Simulation summary

Formula & Symmetry & Case & Functional & Result \\
\hline
monazite-type LaAsO4 & P2_1/c & (010)-oriented surface & HSE06, as a correction to r²SCAN & ionisation energy by HSE06 8.39 eV; electron affinity by HSE06 2.04 eV \\
RbAl6O2N5 & P-4m2 & - & HSE06 & calculated least direct gap 4.89 eV \\